First-principles data

| Formula | Functional | Remark | Result |
|---|---|---|---|
| face-centered cubic Au (110)/tetragonal ZnGeAs2 (110) | r2SCAN+rVV10 | - | closest atomic contact across the interface 2.49 Å; interface dipole barrier 0.240 eV |
| ZrO2 with a HfLa overlayer | r²SCAN | a learned potential made the glass | separated-electrode WF 2.85 eV; unrelaxed Wad 3.51 J/m^2 |
| In0.125Al0.875As0.5Sb0.5/GaAs0.0625Sb0.9375 on GaSb(001) | HSE06 + SOC | - | electron barrier from In0.125Al0.875As0.5Sb0.5 into GaAs0.0625Sb0.9375 -0.327 eV; hole barrier from In0.125Al0.875As0.5Sb0.5 into GaAs0.0625Sb0.9375 -0.566 eV; theoretical band gap of In0.125Al0.875As0.5Sb0.5 1.39 eV; theoretical band gap of GaAs0.0625Sb0.9375 0.500 eV |
| interface between Al (111) and β-YF3-type YF3 (010) | r2SCAN+rVV10 | this method failed a lab check: a work of adhesion's change between two substrates | ideal work of separation (W_sep) 0.270 J/m^2; work of adhesion (lesser of the work of separation and twice the metal surface energy) 0.269 J/m^2; contact angle (CA) 138 deg |